Calculated properties

[DFT-r2SCAN] Cu2IrHg in P4/mmm, fixed Cu2IrZn cell: N(E) within ~0.2 eV of EF = 0.466 states/eV per atom, mean carrier speed at the Fermi energy = 5.367 10⁵ m/s
[r2SCAN+SOC] Y5Mg in P-6m2, fixed Ca5Mg cell: N(E) within ~0.2 eV of EF = 2.082 states/eV per atom
[SCAN] SrMo2Si2C in P4/mmm, shear strain of +1.2% between the [100] and [001] directions: N(E) within ~0.2 eV of EF = 0.403 states/eV per atom
[r2SCAN+D3(BJ)] 2H-niobium disulfide, shear strain of +4.5% between the [1-100] and [0001] directions: N(E) within ~0.2 eV of EF = 0.889 states/eV per atom, strain energy per atom = 1.874 meV per atom, tangential stress = 0.647 GPa